According to MACE-MPA-0 (machine-learned potential), A15 V3Ir (-1.2% (110) biaxial strain) has an energy relative to the unstrained cell of 4.758 meV/atom and a mean in-plane stress, positive in tension of -4.846 GPa.
At the MACE-MPA-0 (machine-learned potential) level, HfCoNiSi2 in Cccm (+1.2% (001) biaxial strain) shows an energy relative to the unstrained cell of 3.906 meV/atom and a mean in-plane stress, positive in tension of 3.791 GPa.
At the PET-OMat-S (machine-learned potential) level, PtS in P42/m (+0.75% shear strain between [100] and [001]) shows an energy relative to the unstrained cell of 0.148 meV/atom and a shear stress of 0.365 GPa.
According to r2SCAN+rVV10, BaGe4O9 (barium tetragermanate) in P321 (-1.6% (11-20) biaxial strain) has an energy relative to the unstrained cell of 3.782 meV/atom and a mean in-plane stress, positive in tension of -2.883 GPa.
At the DFT-PBEsol level, Ca2Au4Zn3Ga in P-4m2 (uniaxial strain ε = -1.5% along [110]) shows an energy relative to the unstrained cell of 0.691 meV/atom and a uniaxial stress, positive in tension of -0.743 GPa.
According to DFT-r2SCAN, ordered HgS0.6Se0.4 in Cm (uniaxial strain ε = +2.4% along [010]) has an energy relative to the unstrained cell of 1.915 meV/atom and a uniaxial stress, positive in tension of 0.960 GPa.
According to DFT-PBEsol, vysotskite (palladium(II) sulfide) (uniaxial strain ε = +2.4% along [100]) has an energy relative to the unstrained cell of 2.770 meV/atom and a uniaxial stress, positive in tension of 2.280 GPa.
At the Stillinger-Weber (force field) level, ordered Hg0.6Zn0.4Se in Cm (+3% strain along [100], no Poisson relaxation) shows an energy relative to the unstrained cell of 6.244 meV/atom and a uniaxial stress, positive in tension of 2.597 GPa.
According to PET-OMat-S+D3(BJ) (machine-learned potential), WMo2S2Se2Te2 in P3m1 (-1% (0001) biaxial strain) has an energy relative to the unstrained cell of 2.905 meV/atom and a mean in-plane stress, positive in tension of -2.282 GPa.
According to DFT-PBEsol, Ba2InP2 in Cmc21 (biaxially strained by +1.5% in the (001) plane, cell otherwise fixed) has an energy relative to the unstrained cell of 3.094 meV/atom and a mean in-plane stress, positive in tension of 1.111 GPa.
At the MACE-MPA-0 (machine-learned potential) level, Cs3Ag2I in P4/mmm (uniaxial strain ε = +3% along [100]) shows an energy relative to the unstrained cell of 2.101 meV/atom and a uniaxial stress, positive in tension of 0.467 GPa.
At the MACE-MPA-0 (machine-learned potential) level, SbGaO2Se in P4mm (+1.5% biaxial strain in the (001) plane, other dimensions held) shows an energy relative to the unstrained cell of 5.226 meV/atom and a mean in-plane stress, positive in tension of 3.199 GPa.
At the MACE-MPA-0 (machine-learned potential) level, Sc4AsS4 in C2/m (uniaxial strain ε = +4.5% along [100]) shows an energy relative to the unstrained cell of 11.60 meV/atom and a uniaxial stress, positive in tension of 3.937 GPa.
According to EAM (force field), FeCo3Pt in P21/m (+1.5% (001) biaxial strain) has an energy relative to the unstrained cell of 1.738 meV/atom and a mean in-plane stress, positive in tension of 1.408 GPa.
At the DFT-r2SCAN level, CsHgN3O6 in R3 (-3% (0001) biaxial strain) shows an energy relative to the unstrained cell of 4.661 meV/atom and a mean in-plane stress, positive in tension of -1.424 GPa.
According to DFT-PBEsol, YRu3Si2 in P6/mmm (-2% (10-10) biaxial strain) has an energy relative to the unstrained cell of 13.32 meV/atom and a mean in-plane stress, positive in tension of -7.090 GPa.
According to SevenNet-0+D3(BJ) (machine-learned potential), CaC2 (calcium acetylide) in I4/mmm (+4.5% (001) biaxial strain) has an energy relative to the unstrained cell of 23.15 meV/atom and a mean in-plane stress, positive in tension of 4.758 GPa.
At the DFT-PBEsol level, Cd2Hg3S5 in R3m (-2.4% uniaxial strain along [1-100]) shows an energy relative to the unstrained cell of 2.131 meV/atom and a uniaxial stress, positive in tension of -1.060 GPa.
At the r2SCAN+D3(BJ) level, β-vanadia (-1% (001) biaxial strain) shows an energy relative to the unstrained cell of 2.193 meV/atom and a mean in-plane stress, positive in tension of -2.958 GPa.
According to PET-OMat-S (machine-learned potential), Pd4AuCuSn2 in Pmmm (biaxially strained by -4.5% in the (001) plane, cell otherwise fixed) has an energy relative to the unstrained cell of 71.87 meV/atom and a mean in-plane stress, positive in tension of -17.66 GPa.
According to DFT-PBEsol, 36H-SiC in P3m1 (+4.5% shear strain between [0001] and [11-20]) has an energy relative to the unstrained cell of 10.38 meV/atom and a shear stress of 7.130 GPa.
At the CHGNet 0.3.0 (machine-learned potential) level, Na2InBiI6 in R3 (biaxially strained by +1% in the (0001) plane, cell otherwise fixed) shows an energy relative to the unstrained cell of 0.559 meV/atom and a mean in-plane stress, positive in tension of 0.203 GPa.
At the DFT-PBEsol level, Sc2In2Al3N7 in Cm (uniaxial strain ε = -0.8% along [010]) shows an energy relative to the unstrained cell of 0.562 meV/atom and a uniaxial stress, positive in tension of -2.059 GPa.
According to MACE-MPA-0 (machine-learned potential), Na5CuN2 in I4/mmm (+1% strain along [001], no Poisson relaxation) has an energy relative to the unstrained cell of 0.641 meV/atom and a uniaxial stress, positive in tension of 0.852 GPa.